{"compound": "LaFePdSb2", "space_group": "P4/nmm", "method": "DFT-LDA", "DOS near EF (about ±0.2 eV) [states/eV per atom]": 0.830}
{"compound": "beta-USi2", "system": "(10-10) biaxial strain, ε = +2%", "method": "WC", "DOS near EF (about ±0.2 eV) [states/eV per atom]": 1.809, "⟨vF⟩ [10⁵ m/s]": 1.730, "spin polarisation near the Fermi level [%]": 44.86, "maximum site-projected spin moment [Bohr magnetons]": 1.320}
{"compound": "Pt8 Rh1", "space_group": "I4/mmm", "system": "under uniaxial strain of -0.75% in the [001] direction", "method": "HSEsol", "DOS near EF (about ±0.2 eV) [states/eV per atom]": 1.444}
{"compound": "As1 Pt1 Tb1", "space_group": "F-43m", "method": "r²SCAN", "DOS near EF (about ±0.2 eV) [states/eV per atom]": 0.016, "maximum site-projected spin moment [Bohr magnetons]": 5.875}
{"compound": "Cu7Cd", "space_group": "Fm-3m", "system": "at 20 GPa", "method": "GGA-PBEsol", "DOS near EF (about ±0.2 eV) [states/eV per atom]": 0.291}
{"compound": "Ge2 V1", "space_group": "I4/mmm", "method": "DFT-LDA", "DOS near EF (about ±0.2 eV) [states/eV per atom]": 0.416, "⟨vF⟩ [10⁵ m/s]": 4.904}
{"compound": "B2 NiMn", "system": "+1% biaxial (001) strain at constant perpendicular cell length", "method": "GGA-PBEsol", "DOS near EF (about ±0.2 eV) [states/eV per atom]": 0.769, "⟨vF⟩ [10⁵ m/s]": 3.299, "spin polarisation near the Fermi level [%]": -65.33, "maximum site-projected spin moment [Bohr magnetons]": 3.451, "E_MAE (easy axis > 0) [meV atom⁻¹]": 0.006, "uniaxial magnetocrystalline anisotropy constant Ku (positive for easy axis) [MJ/m³]": 0.081}
{"compound": "ZrIr2Co", "space_group": "P4/mmm", "system": "-3.6% biaxial strain in the (100) plane, other dimensions held", "method": "HSE", "DOS near EF (about ±0.2 eV) [states/eV per atom]": 0.431, "⟨vF⟩ [10⁵ m/s]": 6.378, "energy difference ΔE with respect to the unstrained lattice [meV atom⁻¹]": 80.02, "average of the two in-plane principal stresses (tension taken as positive) [GPa]": -27.08}
{"compound": "Co4AgCu", "space_group": "Amm2", "method": "BLYP", "DOS near EF (about ±0.2 eV) [states/eV per atom]": 1.070, "spin polarisation near the Fermi level [%]": -71.97, "maximum site-projected spin moment [Bohr magnetons]": 1.669}
{"compound": "Cu2 Ni1 Sn1", "space_group": "R3m", "system": "P = 7.5 GPa", "method": "r²SCAN", "DOS near EF (about ±0.2 eV) [states/eV per atom]": 0.382}
{"compound": "TaMoCo3Ni3", "space_group": "Amm2", "method": "DFT-LDA", "DOS near EF (about ±0.2 eV) [states/eV per atom]": 0.646}
{"compound": "MgCoIrSn", "space_group": "F-43m", "method": "HLE17", "DOS near EF (about ±0.2 eV) [states/eV per atom]": 0.436, "⟨vF⟩ [10⁵ m/s]": 6.109, "spin polarisation near the Fermi level [%]": -6.02, "maximum site-projected spin moment [Bohr magnetons]": 1.304}